monoclinic HfO₂(010) sandwiched between W(110) electrodes with 5.6 additional O atoms/nm², O atom (bonded to 3 Hf at 2.04 to 2.12 Å; 2.8 Å from the defect's centre; 4.5 Å into the monoclinic HfO2(010) from the electrode's outer plane) at Cl on O's site (2.1 Å into the monoclinic HfO2(010) from the electrode's outer plane) in a stack by PBEsol ΔSCF on r2SCAN geometries (remark: atoms' shifts narrowly missed their lab check; one small model of the interface; includes a wider rearrangement of the stack; atoms move off their sites; the shift's zero is unsure by a few tenths of an eV) -> O 1s XPS chemical shift relative to the average binding energy 3–5.5 Å from the metal electrode in defect-free monoclinic HfO₂(010) -0.08 eV, initial-state component of the O 1s CLS vs. the mean line in pristine m-HfO₂(010) at 3–5.5 Å from the metal -0.09 eV, O 1s core-level shift due to final-state effects, taking as reference the mean line 3 to 5.5 Å from the metal in the defect-free monoclinic HfO₂(010) film 0.01 eV
gaseous MoCpMe(CO)3, name: tricarbonyl(cyclopentadienyl)(methyl)molybdenum by ωB97M-V//ωB97X-D3(BJ) -> positive-ion energy change on relaxing from the neutral's geometry -0.43 eV
substrate-free ZrO₂ film 8 cation layers thick, cut parallel to the (110) plane of the monoclinic P21/c crystal, at -1.5% biaxial strain, bare by HSE06 on r2SCAN+rVV10 geometries (remark: this method missed its lab check; the k-mesh can miss a band edge) -> ionisation potential from the bulk valence band maximum averaged over the two faces 6.85 eV
a 2-atom W cluster on monolayer 1T-SnS2, lowest form found, including any reaction with the surface by HSE06+D3(BJ)//r2SCAN+rVV10 (remark: the same calculation in r2SCAN+rVV10 missed its lab check; it reacts with the surface, and a lower structure may well be missing) -> E_b/n relative to isolated adatoms (positive = attractive) 0.52 eV, E_b/n relative to isolated gas-phase atoms (positive = bound) 6.94 eV
gas-phase reaction TiH3 → TiH2 + H by ωB97M(2)//PBE0-D3(BJ) (remark: not checked against measurements) -> bond dissociation enthalpy (BDE) at 298 K 249.9 kJ mol⁻¹
amorphous SiO2 with 4.1 OH per nm², reaction O-H* + O-SiH(NMe2)2* → (O)2SiH(NMe2)* + HNMe2 (later ligand exchange; following O-H* + SiH(NMe2)3 → O-SiH(NMe2)2* + HNMe2; the grafted Si is bonded to one O of the surface), 1.45 nm² cell by rev-vdW-DF2//r2SCAN+rVV10 (remark: r2SCAN+rVV10 missed its lab check on barriers; one patch of a glass that a learned potential made) -> activation barrier 0.52 eV, reverse activation energy from the adsorbed products 0.58 eV
Mo(NH₂)Br₄* dissociation to MoBr₄* + NH₂* on β-Mo₂N(001) (Mo/N termination) by harmonic transition-state theory on rev-vdW-DF2 (remark: this method missed its lab check on barriers) -> lg(k_fwd/s⁻¹) at 200 °C 4.2, lg(k_fwd/s⁻¹) at 300 °C 5.8, lg(k_fwd/s⁻¹) at 400 °C 6.8, log10 of the backward rate constant in site⁻¹ s⁻¹ at 300 °C and unit coverages 2.4
hydrogenated amorphous silicon carbonitride (SiCN:H) with 39% H (modelled as Si36N22C28H54), reaction Si-N + HBr → Si-Br + H-N of one molecule with one Si-N bond, at one 1.79 Å bond picked for a low product, with the attacked Si bonded to 4 N, and the leaving N to 3 Si at angles of 112° and 127° to the bond by r2SCAN+rVV10 (remark: this method missed its lab check on reaction energies; the glass is a bond-switching model) -> Gibbs energy of reaction Δ_rG (25 °C, all partial pressures 1 bar) -1.05 eV, Gibbs energy of reaction Δ_rG (400 °C, all partial pressures 1 bar) -0.47 eV, Gibbs energy of reaction Δ_rG (900 °C, all partial pressures 1 bar) 0.28 eV
adsorbed Ta(CH₃)₃Cl₂ + adsorbed H → adsorbed Ta(CH₃)₃Cl + adsorbed HCl on Al-terminated Al₃Ta(110) by harmonic transition-state theory on r2SCAN+rVV10//rev-vdW-DF2 (remark: the same calculation in rev-vdW-DF2 missed its lab check on barriers; an adsorbed state has a lower form, perhaps behind a barrier; only an estimate, as no saddle converged) -> log10(k_f/s⁻¹) at 200 °C, per site at unit coverages 4.9, log10(k_f/s⁻¹) at 300 °C, per site at unit coverages 6.1, log10(k_f/s⁻¹) at 400 °C, per site at unit coverages 7.0
wurtzite-structure GaN containing 8.33 at.% magnesium and 8.33 at.% zirconium relative to total cations, (0001) film at -2% biaxial strain, one quasi-random Ga40Mg4Zr4N48 cell by LDA (remark: not checked against measurements) -> a-axis lattice constant 3.143 Å, unit-cell parameter c 5.225 Å
p(2×2) asymmetric-dimer reconstruction of clean Si(100), surface Si atom (bonded to 3 Si, and to N of the adsorbate; 0.4 Å below the adsorbate-free surface's top heavy atom) beside intact adsorbed aniline, coverage 0.85 per nm² by r2SCAN on r2SCAN+rVV10 geometries -> ground-state q_Bader(Si) 0.11 e, Bader charge of Si with the core hole (hole charge included) -0.69 e
Rh adatom on freestanding pristine h-BN monolayer, biaxially stretched by 6% by HSE06+rVV10 on r2SCAN+rVV10 geometries (remark: not checked against measurements) -> penetration barrier through the sheet from the landing site 3.46 eV
3C-SiC, Sc atom occupying a C lattice site, charge +1, Sc relaxed off the site, like an interstitial beside a vacancy, no free-carrier scattering, 1e20 defects/cm³ by r2SCAN + T-matrix and Boltzmann transport (remark: this method missed its lab check on dopants that give free carriers; the defect's scattering is probably a little low; may not be converged in the phonon mesh) -> relative decrease in lattice thermal conductivity κ_L at 300 K 61 %, excess thermal resistivity at 300 K 3.1 m K/kW
GeH(OH)₂-GeH₃ + HF reaction in water (Ge-Ge cleavage, Ge cluster model), 3 further explicit waters, etchant at 1 mol/L, associative path by LC-ωPBE-D3(BJ)/SMD//B3LYP-D4 (remark: this method missed its lab check; ωB97M-V's barriers for Ge and SiGe are far above those from measured etch rates) -> overall free-energy barrier ΔG‡ (25 °C, largest climb from the reactants or any earlier minimum) 159.9 kJ mol⁻¹, lg(k/s⁻¹) per bond from Eyring theory at 25 °C and c(etchant) = 1 mol/L -15.2
zinc-blende CdS (F-43m), interstitial P, in the growth that favours it most, with chemical potentials relative to the elements of 0 eV for P by r2SCAN with HSE06 band edges (remark: a lower state may be missing; not checked against measurements) -> formation energy at the VBM for charge state +2 0.67 eV, formation energy at the VBM for charge state +1 1.53 eV, formation energy at the VBM for charge state 0 2.85 eV, formation energy at the VBM for charge state -1 4.71 eV, defect formation energy at mid-gap 2.58 eV
AlCl₃ on clean RuO₂(110), coverage 0.85 per nm², intact by r2SCAN+rVV10 (remark: the slab's magnetism is unchecked; the slab's magnetism is probably much exaggerated) -> net QTAIM charge of the adsorbate 0.46 e, change in work function on adsorption (ΔΦ) 0.91 eV, absolute net spin population of the adsorbate from Hirshfeld analysis 0.05 μB
SiH2(NMe2)2 adsorbed on bare NiSi(010), in the setting Pnma, whose b is the shortest axis, coverage 0.89 per nm², intact by r2SCAN+rVV10 (remark: not checked against measurements; the thin slab distorts; the surface is metastable, as it has a lower form) -> electronic adsorption energy ΔE_ads, exothermic negative -2.47 eV
Σ3 asymmetric [11̄0] tilt GB with boundary planes (221̄) and (001) in CsCl-type NiAl by GGA-PBEsol (remark: not checked against measurements) -> grain boundary energy per unit area 0.600 J/m2
lone Y adatom on a suspended 1H-MoS₂ sheet, one layer thick, with a 21.8° tilt boundary of pentagons and heptagons with S-S bonds, where it lands, in a periodic sheet of 120 atoms by r2SCAN+rVV10 (remark: the cell has a second, opposite boundary) -> energy of the highest occupied state referenced to the atom-side vacuum level -4.91 eV, LUMO level, with the atom-side vacuum level as zero -4.71 eV
aqueous Si-O scission with H₂O₂ as the etching species (no O-O cleavage, Si(OH)₂F-OSiH₃ cluster for SiO₂), 3 further explicit waters, etchant at 1 mol/L, associative path by DLPNO-CCSD(T)/CBS//B3LYP-D4 plus ωB97M-V/SMD solvation (remark: this method missed its lab check) -> G_rel of the reactant complex (RC) at 25 °C, with the infinitely separated reactants set to zero 21.5 kJ mol⁻¹, G(first intermediate, adduct) − G(separated reactants) at 25 °C 68.9 kJ mol⁻¹, G(TS2) − G(separated reactants) for H transfer at 25 °C 90.2 kJ mol⁻¹, Gibbs energy ΔG of the 2nd intermediate (addition complex) relative to the infinitely separated reactants at 25 °C 82.2 kJ mol⁻¹, Gibbs energy ΔG of the Si–O bond-breaking transition state TS3 at 25 °C referenced to infinitely separated reactants 86.0 kJ mol⁻¹, ΔG_PC relative to isolated reactants (T = 25 °C) 52.0 kJ mol⁻¹
amorphous TiO2 with 4.1 OH per nm², reaction [C6H6N]* + TiCl4 → Cl* + [C6H6N]TiCl3 at a full inhibitor layer of aniline (bound by aniline + OH* → C6H6N* + H2O; 2.7 per nm²), 1.46 nm² cell by rev-vdW-DF2//r2SCAN+rVV10 (remark: not checked against measurements; in the adsorbed product the ligand only bridges to the surface; one patch of a glass that a learned potential made) -> reaction energy before product desorption, relative to the separated reactants -0.88 eV
Ru (P6₃/mmc), close-packed ledges of alternating A and B character on the (0001) surface plane, unreconstructed, one layer high, from the vicinal (01-16) surface with terraces 7.0 Å wide, mean of two alternating steps by r2SCAN+rVV10 on rescaled PBEsol geometries (remark: this method missed its lab check) -> step energy per repeat unit along the edge 622 meV, step energy per unit length 230.5 meV/Å
amorphous In-Ga-Zn-O (In:Ga:Zn = 2:3:1), In atom (bonded to 4 O; 2.96 Å from the defect) at an O vacancy (charge 0; the missing O was bonded to 2 In and 1 Ga; nearest metals In at 2.2 Å, In at 2.3 Å, Ga at 2.9 Å, In at 3.0 Å and Zn at 3.4 Å) by r²SCAN (remark: not checked against measurements; a learned potential made the glass; it may ionize in a larger cell; with the core hole its sign may differ) -> initial-state chemical shift of the In 1s binding energy from its mean in the defect-free film 0.38 eV, defect-induced initial-state shift in the In 1s binding energy of the same atom -0.04 eV
SiF₃I* dissociation to SiF₃* + I* on Si-terminated IrSi(011) (cell axes ordered b < a < c) by RPBE//rev-vdW-DF2 (remark: not checked against measurements) -> ΔE_rxn (species adsorbed separately) -1.47 eV
B-site germanium with a neighboring hydrogen adatom in a substrate-free single layer of h-BN by HSE (remark: such values missed their lab check) -> (+/0) level relative to the valence band maximum -0.50 eV, Fermi-level position of the +1/0 charge-state transition, with the vacuum level as zero -7.06 eV, (0/-) level relative to the valence band maximum 5.76 eV, Fermi-level position of the 0/-1 charge-state transition, with the vacuum level as zero -0.80 eV
Pd5GaP (P4/mmm), r2SCAN structure by LAK + Boltzmann transport with a constant mean free path (remark: the same calculation in r2SCAN missed its lab check; the lattice has imaginary phonons at 295 K in one or more functionals; the mean Hall coefficient's sign depends on the scattering that is assumed) -> ordinary R_H at 295 K (H ∥ a, low-field limit, negative if electron-like) -2.81 ×10⁻¹⁰ m³/C, normal Hall coefficient at 295 K in a weak magnetic field parallel to c (negative for n-type conduction) -1.23 ×10⁻¹⁰ m³/C, ordinary Hall coefficient R_0 in the weak-field limit at 295 K, averaged over directions (negative for electron-like carriers) -2.28 ×10⁻¹⁰ m³/C
gaseous Mo(EtCp)H2, name: (ethylcyclopentadienyl)dihydridomolybdenum by B2GP-PLYP-D3(BJ)//ωB97X-D3(BJ) -> electronic energy of the S = 1/2 state relative to the S = 3/2 state 0.13 eV
aqueous half-reaction [Fe(OH)2(H2O)4]⁺ + e⁻ ⇌ [Fe(OH)2(H2O)3] + H2O by LC-ωPBE-D3(BJ)/SMD//B3LYP-D4 with no outer waters and a literature proton hydration energy (remark: the same calculation in ωB97M-V/SMD missed its lab check; the method's mean absolute error on like measurements is 0.44 V) -> standard reduction potential E° versus the standard hydrogen electrode 0.49 V
zincblende InP (F4̄3m), As interstitial defect by HSE (remark: a lower state may be missing; a further charge may be stable; the guest may have taken a host atom's site; this method missed its lab check) -> minimum stable charge state 0.00 e
gas-phase ion-pair formation e⁻ + SnMe3(NEt2) → SnMe2(NEt2)⁺ + CH3⁻ + e⁻ by B2GP-PLYP-D3(BJ)//ωB97X-D3(BJ) (remark: not checked against measurements) -> thermochemical threshold at 0 K 8.64 eV
unimolecular gas-phase decomposition of TiCl₄(AsH₃) to TiCl₄ + AsH₃ by PBE0-D3(BJ)//ωB97X-D3(BJ) (remark: not checked against measurements) -> BDE at 0 K 0.12 eV
subsurface interstitial H under the W(110) surface, 1.8 H atoms/nm², most stable site up to 2.15 Å deep by rev-vdW-DF2 -> smallest of the three hydrogen vibration frequencies in the rigid-lattice approximation 1048 cm-1, median of the three hydrogen vibration frequencies in the rigid-lattice approximation 1427 cm-1, H vibrational frequency (highest of three modes, frozen lattice) 1521 cm-1